According to r²SCAN, an In atom (bonded to 5 O; 2.76 Å from the defect) at interstitial H (charge -1; as a hydroxyl; nearest metals Ga at 2.4 Å, In at 2.7 Å, In at 2.8 Å, Ga at 3.1 Å and Zn at 3.4 Å) in amorphous In-Ga-Zn oxide (In:Ga:Zn = 1:3:2) (remark: such values missed their lab check, which had only other elements; a learned potential made the glass; metals trap two of the electrons, and in HSE06 such forms are almost never as stable as charge +1; the sign means little, as η is near 1) has a quadrupole coupling C_Q of ¹¹⁵In of 137 MHz and a field-gradient asymmetry η of 0.95.
At the r²SCAN level, an In atom (neighbours O at 2.12, 2.13, 2.16, 2.35 and 2.48 Å; H at 1.88 Å; nearest metal Ga at 3.08 Å; 1.88 Å from the defect) at interstitial H (charge -1; as H on metal; nearest metals In at 1.9 Å, Ga at 2.0 Å, Zn at 2.6 Å, Ga at 3.1 Å and Zn at 3.4 Å) in amorphous InGaZnO4 (remark: such values missed their lab check, which had only other elements; a learned potential made the glass; usually not the lowest form at this charge) shows a quadrupole coupling C_Q of ¹¹⁵In of -121 MHz and a field-gradient asymmetry η of 0.45.
According to HSE06 on r²SCAN geometries, an In atom (bonded to 5 O; 3.47 Å from the defect) at interstitial H (charge -1; as H on metal; nearest metals In at 1.9 Å, In at 1.9 Å, In at 2.9 Å, Zn at 3.3 Å and Ga at 3.4 Å) in amorphous multicomponent oxide with In, Ga and Zn cations in a mole ratio of 2:1:1 (remark: such values missed their lab check, which had only other elements; a learned potential made the glass; usually not the lowest form at this charge; the sign means little, as η is near 1) has a quadrupole coupling C_Q of ¹¹⁵In of -114 MHz.
At the HSE06 on r²SCAN geometries level, an In atom (bonded to 5 O and 1 H; to 5 O without the defect; 2.12 Å from the defect) at an O vacancy holding one H (charge +1; as H on metal; the missing O was bonded to 2 In and 2 Zn; nearest metals Zn at 2.0 Å, Zn at 2.1 Å, In at 2.1 Å, In at 2.4 Å and Zn at 3.4 Å) in amorphous In-Zn-O with In:Zn = 1:2 (remark: such values missed their lab check, which had only other elements; a learned potential made the glass; the sign means little, as η is near 1) shows a quadrupole coupling C_Q of ¹¹⁵In of -207 MHz.
According to r²SCAN, an In atom (bonded to 5 O; 3.80 Å from the defect) at interstitial H (charge -1; as H on metal; nearest metals In at 2.0 Å, In at 2.1 Å, In at 2.3 Å, Zn at 2.8 Å and Ga at 3.4 Å) in amorphous multicomponent oxide with In, Ga and Zn cations in a mole ratio of 5:1:3 (remark: such values missed their lab check, which had only other elements; a learned potential made the glass; usually not the lowest form at this charge) has a quadrupole coupling C_Q of ¹¹⁵In of -158 MHz and a field-gradient asymmetry η of 0.64.
According to r²SCAN, an In atom (bonded to 6 O; 2.89 Å from the defect) at interstitial H (charge +1; as a hydroxyl; nearest metals In at 2.5 Å, In at 2.7 Å, Ga at 2.7 Å, In at 2.8 Å and In at 2.9 Å) in amorphous multicomponent oxide with In, Ga and Zn cations in a mole ratio of 10:1:1 (remark: such values missed their lab check, which had only other elements; a learned potential made the glass; includes a lasting rearrangement of the glass; the sign means little, as η is near 1) has a quadrupole coupling C_Q of ¹¹⁵In of 131 MHz and a field-gradient asymmetry η of 0.92.
According to r²SCAN, an In atom (bonded to 5 O; 3.98 Å from the defect) at interstitial H (charge +1; as a hydroxyl; nearest metals Ga at 2.7 Å, In at 2.8 Å, In at 2.8 Å, In at 2.8 Å and Zn at 2.9 Å) in amorphous multicomponent oxide with In, Ga and Zn cations in a mole ratio of 3:1:2 (remark: such values missed their lab check, which had only other elements; a learned potential made the glass; includes a lasting rearrangement of the glass) has a quadrupole coupling C_Q of ¹¹⁵In of -181 MHz and a field-gradient asymmetry η of 0.39.
According to LAK on r²SCAN geometries, an In atom (with a share of the trapped electrons; neighbours O at 2.17, 2.22 and 2.27 Å; nearest metal Zn at 2.80 Å; 4.38 Å from the defect) at interstitial H (charge -1; as a hydroxyl; nearest metals Zn at 2.4 Å, Zn at 2.4 Å, Zn at 2.6 Å, Zn at 2.8 Å and Zn at 2.9 Å) in amorphous In-Zn-O with In:Zn = 1:5 (remark: such values missed their lab check, which had only other elements; a learned potential made the glass; it may ionize in a larger cell; metals trap two of the electrons, and in HSE06 such forms are almost never as stable as charge +1; includes a lasting rearrangement of the glass) has a quadrupole coupling C_Q of ¹¹⁵In of -331 MHz and a field-gradient asymmetry η of 0.37.